formula	functional	remark	relative energy of substitutional Cu, referenced to the most stable Cu state there [eV]	relative stability of the Cu_Al–V_Al pair (energy above the most stable Cu state there) [eV]	relative energy of the Cu interstitial or interstitialcy, referenced to the most stable Cu state there [eV]
Cu diffusion along the Σ9 (221)[1-10] STGB in fcc Al	GGA-PBEsol	the same calculation in r2SCAN missed its lab check	0.15	0.47	0.00